| formula | symmetry | functional | total magnetic moment per atom [Bohr magnetons per atom] |
|---|---|---|---|
| LiInSb2 | No. 113 | r²SCAN | 0.00 |
| ZnSb2O4 | No. 12 | r²SCAN+rVV10 | 0.00 |
| CoBe7 | No. 225 | r²SCAN | 0.00 |
| ScRu4B4 | No. 142 | r²SCAN | 0.00 |
| Be2BO2(BO3) | No. 46 | r²SCAN | 0.00 |
| cubic ZnIn2S4 | Fd-3m | r²SCAN+rVV10 | 0.00 |
| Ba2Au3Ga5 | Ibam | r²SCAN | 0.00 |
| LuBO3 | No. 63 | r²SCAN+rVV10 | 0.00 |
| K7BaHfNb7O24 | No. 160 | r²SCAN | 0.00 |
| ZnAl2SiAs4 | No. 121 | r²SCAN | 0.00 |
| Nb3InN | No. 221 | PBEsol | 0.00 |
| Ca2Ti3N5 | R-3m | r²SCAN | 0.00 |